* Sr₂CaGeO [#123]: SG4 (remark: doubtful: the cell and its end members may not have kept one structure) enthalpy of mixing ΔH_mix from the Pm3̄m end members Ca₃GeO and Sr₃GeO 18.90 meV atom⁻¹